DFT results

formula  symmetry  case  theory  remark  result
wurtzite GaN  P63mc  P on N's site, charge 0, atom: P with 4 Ga at 2.20 to 2.21 Å, part of the defect  HSE06 ΔSCF on r2SCAN geometries  such values missed their lab check, which had only other elements  P 2p BE shift referenced to the phosphorus-on-gallium defect with charge +2 -6.30 eV
4H-SiC  P63mc  P on C's site next to P on Si's site, 4H polytype, charge 0, on the C site with 4 Si at 1.88 to 1.90 Å and the Si site with 4 C at 1.88 to 1.89 Å, atom: P with 3 C at 1.81 to 1.82 Å, 1 P at 2.40 Å and 3 Si at 2.54 to 2.55 Å, part of the defect  HSE06 ΔSCF on r2SCAN geometries  such values missed their lab check, which had only other elements  P 2p BE shift referenced to the phosphorus-on-silicon defect with charge +1 -2.10 eV